We ran HSE06 on B on the N site adjacent to an Al-for-B substitution (B_N–Al_B) in hexagonal boron nitride (at the measured lattice, charge +3, spin 1/2, about Cs symmetry, nucleus: N with 4 B at 1.54 to 1.57 Å, 1.57 Å from the atom with the most spin) and found that its isotropic hyperfine parameter A_iso of ¹⁴N is 4.58 MHz, its ¹⁴N dipolar HFCC A_dip (A∥ = A_iso + 2A_dip) is 1.67 MHz, its quadrupolar coupling constant C_Q for nitrogen-14 is 1.07 MHz, its η is 0.10, its integrated spin magnetization in the atom's Voronoi volume is 0.023 electrons and its atomic s spin population ρ_s (PAW sphere) is 0.001 electrons.